Simulation summary

We ran vdW-DF-cx on a (010) slab of monoclinic NaY₂ScS₄ [C2/m, No. 12] (5.8-Å-thick slab) and found that its density of states within about 0.2 eV of the Fermi level is 0.470 states/eV per atom. When a (112̄0) slab of rhombohedral RuNiGe₄ [R3̄m, No. 166] (4.1-Å-thick slab) is calculated with r²SCAN, the density of states within about 0.2 eV of the Fermi level is 0.427 states/eV per atom. We ran r²SCAN on the (001) surface of Te [Pm-3m] (16.0 Å film) and found that its density of states within about 0.2 eV of the Fermi level is 0.591 states/eV per atom. We ran LDA on the (100) surface of LiFeAs [P4/nmm] (3.7 Å film) (remark: doubtful) and found that its density of states within about 0.2 eV of the Fermi level is 1.282 states/eV per atom. When the (100) surface of TiNiGeSi [Pmn21] (7.7 Å film) is calculated with RPBE, the density of states within about 0.2 eV of the Fermi level is 0.566 states/eV per atom. When a (100) slab of alpha-ThSi2-type lanthanum disilicide [I4₁/amd, No. 141] (8.5-Å-thick slab) is calculated with GGA-PBE (remark: doubtful), the density of states within about 0.2 eV of the Fermi level is 0.612 states/eV per atom. When a sheet of hexagonal VSSe [P6₃mc, No. 186] (number of layers: 2) is calculated with LDA, the density of states within about 0.2 eV of the Fermi level is 0.772 states/eV per atom, the spin polarisation near the Fermi level is -10.04 % and the largest spin moment on one atom is 0.598 μB. When a (001) slab of MnP-type nickel monosilicide (5.6-Å-thick slab) is calculated with GGA-PBE, the density of states within about 0.2 eV of the Fermi level is 0.657 states/eV per atom. We ran PBE+D3(BJ) on cubic Mg₃Bi [Pm3̄m, No. 221] and found that its density of states within about 0.2 eV of the Fermi level is 0.363 states/eV per atom and its mean Fermi velocity is 11.31 10⁵ m/s. We ran GGA-PBE on a (112̄0) slab of rhombohedral bismuth [R3̄m, No. 166] (9.2-Å-thick slab) (remark: doubtful) and found that its density of states within about 0.2 eV of the Fermi level is 0.242 states/eV per atom. When the (100) surface of rutile VO2 [P42/mnm] (11.3 Å film) is calculated with RPBE, the density of states within about 0.2 eV of the Fermi level is 0.424 states/eV per atom, the spin polarisation near the Fermi level is 99.22 % and the largest spin moment on one atom is 1.276 μB. When a (001) slab of monoclinic CaAgZn [C2/m, No. 12] (15.9-Å-thick slab) is calculated with optB88-vdW, the density of states within about 0.2 eV of the Fermi level is 0.513 states/eV per atom. When a (0001) film of Pb₃Sn (thickness ~11 Å, Cu replacing the outermost Pb atoms) is calculated with r²SCAN, the density of states within about 0.2 eV of the Fermi level is 0.473 states/eV per atom. We ran PBE+D3 on the (110) surface of Cu [Fm-3m] (3.9 Å film) and found that its density of states within about 0.2 eV of the Fermi level is 0.332 states/eV per atom. When a (0001) slab of hexagonal ordered Sn₀.₅Ge₀.₅ [P6̄m2, No. 187] (14.4-Å-thick slab passivated with hydrogen) is calculated with GGA-PBE, the density of states within about 0.2 eV of the Fermi level is 0.026 states/eV per atom and the surface energy relative to the bulk and H2 molecules is 0.402 J/m². We ran LDA on a (010) slab of monoclinic ordered Zr₀.₅Ti₀.₅Si [P2₁/m, No. 11] (7.3-Å-thick slab) and found that its density of states within about 0.2 eV of the Fermi level is 0.600 states/eV per atom. We ran GGA-PBE on a (101) film of NiCu (approx. thickness: 8 Å, orientation: {111} (parent cubic basis)) (remark: doubtful) and found that its density of states within about 0.2 eV of the Fermi level is 1.217 states/eV per atom. When a (001) slab of orthorhombic TiCr₂Si₆ [C222, No. 21] (12.7-Å-thick slab) is calculated with rVV10 (remark: doubtful), the density of states within about 0.2 eV of the Fermi level is 0.620 states/eV per atom. We ran GGA-PBEsol on monoclinic ZrTa₄C₅ [C2/m, No. 12] and found that its density of states within about 0.2 eV of the Fermi level is 0.284 states/eV per atom, its shear modulus (Hill average) is 224.9 GPa, its Young's modulus (Hill average) is 547.1 GPa, its Poisson's ratio (Hill average) is 0.216, its longitudinal speed of sound in a polycrystal is 6.932 km/s and its transverse speed of sound in a polycrystal is 4.171 km/s. In experiments on ZrTa4C5 (Fm-3m), the shear modulus is 178 GPa (298 K, about 91% dense), the Young's modulus is 406.4 GPa (298 K, about 91% dense) and the Poisson's ratio is 0.212 (298 K, about 89% dense). When a (110) film of cobalt (thickness ~9 Å, Ni replacing the outermost Co atoms) is calculated with LDA, the density of states within about 0.2 eV of the Fermi level is 1.306 states/eV per atom, the spin polarisation near the Fermi level is -70.42 % and the largest spin moment on one atom is 1.658 μB. When a (111) film of AuGa2 (about 14 Å thick, with In for the outermost Ga) is calculated with GGA-PBE, the density of states within about 0.2 eV of the Fermi level is 0.396 states/eV per atom. We ran LDA on a (110) slab of rock-salt hafnium mononitride [Fm3̄m, No. 225] (4.8-Å-thick slab) and found that its density of states within about 0.2 eV of the Fermi level is 0.661 states/eV per atom. When tetragonal MnFePtNi [P4mm, No. 99] is calculated with r²SCAN, the density of states within about 0.2 eV of the Fermi level is 0.572 states/eV per atom, the mean Fermi velocity is 4.629 10⁵ m/s, the spin polarisation near the Fermi level is -45.98 % and the largest spin moment on one atom is 3.667 μB. When a sheet of rhombohedral TaAsBr [R3m, No. 160] (number of layers: 2) is calculated with PBE+rVV10L, the density of states within about 0.2 eV of the Fermi level is 0.998 states/eV per atom. We ran GGA-PBE on the (100) surface of LaPd2Si2 [I4/mmm] (6.5 Å film) and found that its density of states within about 0.2 eV of the Fermi level is 0.912 states/eV per atom. We ran GGA-PBEsol on a (112̄0) slab of trigonal AuCuSnBi [P3m1, No. 156] (6.7-Å-thick slab) and found that its density of states within about 0.2 eV of the Fermi level is 0.530 states/eV per atom. When a sheet of TaS2 [R-3m] (1 layer) is calculated with vdW-DF2, the density of states within about 0.2 eV of the Fermi level is 0.655 states/eV per atom. When a (112̄0) slab of rhombohedral HfZrTi₂N₄ [R3̄m, No. 166] (4.7-Å-thick slab) is calculated with GGA-PBE, the density of states within about 0.2 eV of the Fermi level is 0.599 states/eV per atom. We ran LDA on a (111) slab of L12 Ag₃In (7.2-Å-thick slab) (remark: doubtful) and found that its density of states within about 0.2 eV of the Fermi level is 0.481 states/eV per atom. When a (010) slab of orthorhombic Ti₃MoN₂ [Imm2, No. 44] (8.3-Å-thick slab) is calculated with r²SCAN, the density of states within about 0.2 eV of the Fermi level is 0.807 states/eV per atom. When the (10-10) surface of MgCo2 [P63/mmc] (12.3 Å film) is calculated with GGA-PBEsol, the density of states within about 0.2 eV of the Fermi level is 1.055 states/eV per atom, the spin polarisation near the Fermi level is -55.21 % and the largest spin moment on one atom is 1.588 μB. When a (101̄0) slab of hexagonal zirconium mononitride [P6₃/mmc, No. 194] (8.2-Å-thick slab) is calculated with GGA-PBE, the density of states within about 0.2 eV of the Fermi level is 0.378 states/eV per atom.